Computed values

Calculations on HgPdSi2 [Cmcm] with rev-vdW-DF2 (remark: doubtful: it includes the strain energy of another functional's geometry) yield a heat of formation of 0.02 eV/atom.